cubic Cu in Fm3̄m, #225, substitutional-interstitial Ta-N pair (Ta on the Cu site), 108-site supercell / DFT (r2SCAN) (remark: not checked against measurements) / E_b of the most stable configuration found (E_b > 0 for attraction) 1.361 eV